DFT results

Task: estimate the HSE06 on r2SCAN geometries result for an O atom (bonded to 1 In and 2 Ga; 3.01 Å from the defect) (the higher in coupling of 2 such) at interstitial H (charge -1; as H on metal; nearest metals Ga at 1.5 Å, In at 2.5 Å, Ga at 2.8 Å, Ga at 2.9 Å and Ga at 3.2 Å) in amorphous In-Ga oxide (In:Ga = 1:5) (remark: such values missed their lab check; a learned potential made the glass; usually not the lowest form at this charge).
Answer: quadrupole coupling C_Q of ¹⁷O 5.72 MHz

Task: estimate the LAK on r2SCAN geometries result for an O atom (bonded to 1 In and 2 Ga; 3.34 Å from the defect) at an O vacancy holding two H (charge +2; as one H on metal and a hydroxyl; the missing O was bonded to 3 Ga; nearest metals Ga at 1.8 Å, Ga at 2.3 Å, Ga at 2.7 Å, Ga at 3.0 Å and Ga at 3.0 Å) in amorphous indium-gallium oxide (1:2 In:Ga) (remark: such values missed their lab check; a learned potential made the glass).
Answer: quadrupole coupling C_Q of ¹⁷O 4.83 MHz

Task: estimate the r2SCAN result for an O atom (bonded to 1 Ga and 2 Zn; to 1 Ga and 3 Zn without the defect; 2.42 Å from the defect) at interstitial H (charge +1; as a hydroxyl; nearest metals Zn at 2.3 Å, Zn at 2.4 Å, Zn at 2.4 Å, Zn at 2.6 Å and Ga at 3.6 Å) in amorphous gallium-zinc oxide (1:1 Ga:Zn) (remark: such values missed their lab check; a learned potential made the glass; the sign means little, as η is near 1).
Answer: quadrupole coupling C_Q of ¹⁷O 3.76 MHz and field-gradient asymmetry η 0.99

Q: What does HSE06 on r2SCAN geometries give for an O atom (bonded to 2 Ga and 1 Zn; 3.47 Å from the defect) at an O vacancy holding one H (charge +1; as H on metal; the missing O was bonded to 2 Ga and 2 Zn; nearest metals Zn at 1.9 Å, Ga at 1.9 Å, Zn at 2.4 Å, Ga at 2.4 Å and Zn at 3.4 Å) in amorphous Ga-Zn oxide (Ga:Zn = 2:1) (remark: such values missed their lab check; a learned potential made the glass)?
A: The quadrupole coupling C_Q of ¹⁷O is 5.23 MHz.

Q: What does r2SCAN with semicore states give for an O atom (bonded to 1 In, 1 Ga and 2 Zn at 1.91 to 2.24 Å) in amorphous multicomponent oxide with In, Ga and Zn cations in a mole ratio of 2:1:2 (defect-free, quenched sample 7) (remark: such values missed their lab check; a learned potential made the glass)?
A: The quadrupole coupling C_Q of ¹⁷O is 2.23 MHz.

Task: estimate the HSE06 on r2SCAN geometries result for an O atom (bonded to 1 Ga and 3 Zn; 3.90 Å from the defect) at an O vacancy holding one H (charge -1; as H on metal; the missing O was bonded to 1 Ga and 3 Zn; nearest metals Zn at 1.7 Å, Ga at 1.9 Å, Zn at 1.9 Å, Zn at 2.0 Å and Zn at 3.5 Å) in amorphous gallium-zinc oxide (1:2 Ga:Zn) (remark: such values missed their lab check; a learned potential made the glass; it may ionize in a larger cell; metals trap two of the electrons, and in HSE06 such forms are almost never as stable as charge +1).
Answer: quadrupole coupling C_Q of ¹⁷O 2.97 MHz

Task: estimate the r2SCAN with semicore states result for an O atom (bonded to 2 In and 1 Ga at 1.80 to 2.21 Å) in amorphous indium-gallium oxide (1:1 In:Ga) (defect-free, quenched sample 8) (remark: such values missed their lab check; a learned potential made the glass; the sign means little, as η is near 1).
Answer: quadrupole coupling C_Q of ¹⁷O 4.47 MHz

Q: What does LAK on r2SCAN geometries give for an O atom (bonded to 1 In, 1 Ga and 2 Zn; 2.62 Å from the defect) at an O vacancy holding two H (charge 0; as two H on metals; the missing O was bonded to 2 In, 1 Ga and 1 Zn; nearest metals In at 2.0 Å, Ga at 2.3 Å, Zn at 2.6 Å, In at 2.6 Å and Zn at 3.5 Å) in low-density a-InGaZnO4 model with ρ = 4.75 g·cm⁻³ (remark: such values missed their lab check; a learned potential made the glass; includes a lasting rearrangement of the glass)?
A: The quadrupole coupling C_Q of ¹⁷O is -2.39 MHz.

Q: What does LAK on r2SCAN geometries give for an O atom (bonded to 2 In, 1 Ga and 1 Zn at 1.89 to 2.30 Å) in amorphous In-Ga-Zn oxide (In:Ga:Zn = 2:1:3) (defect-free, quenched sample 6) (remark: such values missed their lab check; a learned potential made the glass)?
A: The quadrupole coupling C_Q of ¹⁷O is -1.88 MHz.

Task: estimate the r2SCAN result for an O atom (bonded to 4 In; 2.50 Å from the defect) at interstitial H (charge -1; as a hydroxyl; nearest metals In at 2.5 Å, In at 2.6 Å, In at 2.6 Å, In at 2.7 Å and In at 3.0 Å) in In2O3 with an amorphous structure (remark: such values missed their lab check; a learned potential made the glass; it may ionize in a larger cell; metals trap two of the electrons, and in HSE06 such forms are almost never as stable as charge +1; includes a lasting rearrangement of the glass).
Answer: quadrupole coupling C_Q of ¹⁷O -2.05 MHz and field-gradient asymmetry η 0.62

Q: What does r2SCAN give for an O atom (bonded to 3 In and 1 Ga; 2.60 Å from the defect) at an O vacancy holding one H (charge +1; as H on metal; the missing O was bonded to 4 In; nearest metals In at 2.0 Å, In at 2.3 Å, In at 2.4 Å, In at 2.5 Å and In at 3.3 Å) in amorphous In-Ga oxide (In:Ga = 2:1) (remark: such values missed their lab check; a learned potential made the glass; includes a lasting rearrangement of the glass)?
A: The quadrupole coupling C_Q of ¹⁷O is -2.62 MHz and the field-gradient asymmetry η is 0.89.

Q: What does LAK on r2SCAN geometries give for an O atom (bonded to 4 In; 3.29 Å from the defect) at an O vacancy (charge +2; the missing O was bonded to 3 In and 1 Zn; nearest metals Zn at 1.3 Å, In at 2.3 Å, In at 2.4 Å, In at 2.9 Å and Zn at 3.2 Å) in amorphous indium-zinc oxide (5:1 In:Zn) (remark: such values missed their lab check; a learned potential made the glass; includes a lasting rearrangement of the glass)?
A: The quadrupole coupling C_Q of ¹⁷O is -1.69 MHz.

Q: What does LAK on r2SCAN geometries give for an O atom (neighbours Zn at 2.01 Å (which has 3 O), In at 2.12 Å (5 O), In at 2.15 Å (6 O), In at 2.30 Å (6 O); 2.71 Å from the defect) at an O vacancy (charge 0; the missing O was bonded to 2 In, 1 Ga and 1 Zn; nearest metals Zn at 1.6 Å, Ga at 1.7 Å, In at 2.4 Å, In at 2.6 Å and In at 3.5 Å) in amorphous multicomponent oxide with In, Ga and Zn cations in a mole ratio of 2:3:1 (remark: such values missed their lab check; a learned potential made the glass)?
A: The quadrupole coupling C_Q of ¹⁷O is 2.31 MHz and the field-gradient asymmetry η is 0.80.

Task: estimate the HSE06 on r2SCAN geometries result for an O atom (bonded to 4 In and 1 Zn; to 3 In and 1 Zn without the defect; 2.56 Å from the defect) at an O vacancy holding one H (charge +1; as H on metal; the missing O was bonded to 2 In and 2 Zn; nearest metals In at 1.8 Å, In at 2.1 Å, Zn at 2.4 Å, Zn at 2.7 Å and Zn at 2.9 Å) in amorphous multicomponent oxide with In, Ga and Zn cations in a mole ratio of 5:1:6 (remark: such values missed their lab check; a learned potential made the glass; includes a lasting rearrangement of the glass).
Answer: quadrupole coupling C_Q of ¹⁷O 1.47 MHz

Q: What does HSE06 on r2SCAN geometries give for an O atom (bonded to 3 In; 3.14 Å from the defect) at an O vacancy (charge +2; the missing O was bonded to 2 In and 2 Zn; nearest metals In at 2.1 Å, In at 2.2 Å, Zn at 2.4 Å, Zn at 2.7 Å and Zn at 3.3 Å) in amorphous indium-zinc oxide (1:1 In:Zn) (remark: such values missed their lab check; a learned potential made the glass; the sign means little, as η is near 1)?
A: The quadrupole coupling C_Q of ¹⁷O is 3.64 MHz.

Task: estimate the r2SCAN result for an O atom (bonded to 1 Ga and 3 Zn; 3.54 Å from the defect) at interstitial H (charge +1; as a hydroxyl; nearest metals Zn at 2.4 Å, Zn at 2.5 Å, Zn at 2.6 Å, Zn at 2.8 Å and Zn at 2.8 Å) in amorphous gallium-zinc oxide (1:5 Ga:Zn) (remark: such values missed their lab check; a learned potential made the glass).
Answer: quadrupole coupling C_Q of ¹⁷O 2.50 MHz and field-gradient asymmetry η 0.65

Task: estimate the HSE06 on r2SCAN geometries result for an O atom (bonded to 5 Zn; 3.61 Å from the defect) at interstitial H (charge +1; as a hydroxyl; nearest metals Zn at 2.4 Å, Zn at 2.5 Å, In at 2.7 Å, In at 2.7 Å and Zn at 3.0 Å) in amorphous indium-zinc oxide (1:2 In:Zn) (remark: such values missed their lab check; a learned potential made the glass).
Answer: quadrupole coupling C_Q of ¹⁷O 3.05 MHz

Q: What does LAK on r2SCAN geometries give for an O atom (bonded to 3 In and 1 Zn; 3.14 Å from the defect) at interstitial H (charge +1; as a hydroxyl; nearest metals In at 2.6 Å, In at 2.7 Å, In at 3.0 Å, In at 3.1 Å and In at 3.1 Å) in amorphous In-Zn oxide (In:Zn = 2:1) (remark: such values missed their lab check; a learned potential made the glass; includes a lasting rearrangement of the glass; the sign means little, as η is near 1)?
A: The quadrupole coupling C_Q of ¹⁷O is -1.92 MHz.

Q: What does r2SCAN give for an O atom (neighbours Ga at 1.82 Å (which has 4 O), Ga at 1.89 Å (5 O), Zn at 2.02 Å (4 O); 2.53 Å from the defect) at an O vacancy holding one H (charge +1; as H on metal; the missing O was bonded to 2 Ga and 1 Zn; nearest metals Ga at 1.8 Å, Ga at 2.2 Å, Zn at 2.4 Å, Ga at 2.9 Å and Ga at 3.1 Å) in amorphous gallium-zinc oxide (5:1 Ga:Zn) (remark: such values missed their lab check; a learned potential made the glass)?
A: The quadrupole coupling C_Q of ¹⁷O is 5.00 MHz and the field-gradient asymmetry η is 0.68.

Q: What does r2SCAN give for an O atom (bonded to 2 In and 2 Ga; 3.45 Å from the defect) at interstitial H (charge +1; as a hydroxyl; nearest metals In at 2.6 Å, In at 2.6 Å, Ga at 2.6 Å, Ga at 2.7 Å and In at 3.0 Å) in amorphous multicomponent oxide with In, Ga and Zn cations in a mole ratio of 3:2:1 (remark: such values missed their lab check; a learned potential made the glass)?
A: The quadrupole coupling C_Q of ¹⁷O is 1.40 MHz and the field-gradient asymmetry η is 0.86.

Q: What does r2SCAN give for an O atom (bonded to 2 In, 1 Ga and 1 Zn; 3.16 Å from the defect) at an O vacancy (charge 0; the missing O was bonded to 2 In and 1 Ga; nearest metals In at 1.7 Å, Ga at 1.8 Å, In at 2.6 Å, Zn at 3.7 Å and Ga at 3.8 Å) in amorphous multicomponent oxide with In, Ga and Zn cations in a mole ratio of 10:1:1 (remark: such values missed their lab check; a learned potential made the glass)?
A: The quadrupole coupling C_Q of ¹⁷O is -2.84 MHz and the field-gradient asymmetry η is 0.21.

Task: estimate the LAK on r2SCAN geometries result for an O atom (bonded to 2 In and 2 Zn at 1.97 to 2.25 Å) in amorphous indium-zinc oxide (1:5 In:Zn) (defect-free, quenched sample 5) (remark: such values missed their lab check; a learned potential made the glass).
Answer: quadrupole coupling C_Q of ¹⁷O 0.93 MHz

Task: estimate the r2SCAN result for an O atom (bonded to 3 In and 1 Ga; 3.61 Å from the defect) at interstitial H (charge -1; as a hydroxyl; nearest metals Ga at 2.2 Å, Ga at 2.7 Å, Ga at 2.7 Å, Ga at 2.8 Å and In at 3.0 Å) in amorphous multicomponent oxide with In, Ga and Zn cations in a mole ratio of 1:4:1 (remark: such values missed their lab check; a learned potential made the glass; metals trap two of the electrons, and in HSE06 such forms are almost never as stable as charge +1; includes a lasting rearrangement of the glass).
Answer: quadrupole coupling C_Q of ¹⁷O 2.74 MHz and field-gradient asymmetry η 0.57

Task: estimate the r2SCAN result for an O atom (bonded to 4 In; 3.02 Å from the defect) at an O vacancy with one H 3.2 Å away (charge -1; as H on metal; the missing O was bonded to 4 In; the metals nearest to the vacant site are In at 1.8 Å, In at 1.8 Å, In at 2.4 Å, In at 3.8 Å and In at 3.8 Å) in amorphous In-Ga oxide (In:Ga = 3:1) (remark: such values missed their lab check; a learned potential made the glass; metals trap two of the electrons, and in HSE06 such forms are almost never as stable as charge +1).
Answer: quadrupole coupling C_Q of ¹⁷O -1.43 MHz and field-gradient asymmetry η 0.81

Q: What does HSE06 on r2SCAN geometries give for an O atom (neighbours Zn at 1.84 Å (which has 4 O), Zn at 1.84 Å (4 O), In at 2.11 Å (4 O); H at 2.26 Å; 2.26 Å from the defect) at an O vacancy with one H 4.1 Å away (charge -1; as H on metal; the missing O was bonded to 1 In and 3 Zn; the metals nearest to the vacant site are In at 1.4 Å, Zn at 1.8 Å, Zn at 2.1 Å, Zn at 2.7 Å and Zn at 3.3 Å) in amorphous indium-zinc oxide (1:3 In:Zn) (remark: such values missed their lab check; a learned potential made the glass; it may ionize in a larger cell; metals trap two of the electrons, and in HSE06 such forms are almost never as stable as charge +1)?
A: The quadrupole coupling C_Q of ¹⁷O is 5.96 MHz and the field-gradient asymmetry η is 0.22.

Q: What does HSE06 on r2SCAN geometries give for an O atom (bonded to 3 Ga; 3.19 Å from the defect) at interstitial H (charge +1; as a hydroxyl; nearest metals Ga at 2.4 Å, Ga at 2.5 Å, Ga at 2.7 Å, Ga at 3.0 Å and Ga at 3.5 Å) in amorphous Ga2O3 (remark: such values missed their lab check; a learned potential made the glass; includes a lasting rearrangement of the glass)?
A: The quadrupole coupling C_Q of ¹⁷O is 6.03 MHz.

Q: What does r2SCAN give for an O atom (bonded to 1 Ga and 3 Zn; to 1 Ga and 2 Zn without the defect; 3.11 Å from the defect) at an O vacancy holding one H (charge +1; as H on metal; the missing O was bonded to 1 In and 2 Zn; nearest metals Zn at 1.7 Å, Zn at 1.7 Å, Zn at 2.8 Å, In at 3.0 Å and In at 3.3 Å) in amorphous In-Ga-Zn oxide (In:Ga:Zn = 1:1:4) (remark: such values missed their lab check; a learned potential made the glass; includes a lasting rearrangement of the glass; the sign means little, as η is near 1)?
A: The quadrupole coupling C_Q of ¹⁷O is 2.28 MHz and the field-gradient asymmetry η is 0.98.

Task: estimate the LAK on r2SCAN geometries result for an O atom (bonded to 5 In at 2.19 to 2.46 Å) in amorphous In-Ga-Zn oxide (In:Ga:Zn = 4:1:1) (defect-free, quenched sample 6) (remark: such values missed their lab check; a learned potential made the glass).
Answer: quadrupole coupling C_Q of ¹⁷O 1.17 MHz